Simulation summary

## low quartz (SiO₂), Mg_Si–F_O center, charge 0, spin 1/2, about C1 symmetry, nucleus: F with 1 Si at 1.63 Å and 1 Mg at 1.95 Å, part of the defect, 2.98 Å from the atom with the most spin
DD-PBE0 on HSE06 geometries results
remark: HSE06, which gave the structure, may spread the hole too far
¹⁹F isotropic hfc constant: -2.21 MHz
¹⁹F dipolar hyperfine coupling T (A∥ = A_iso + 2T): 2.37 MHz
spin density integrated over the atom's Voronoi cell: 0.000 electrons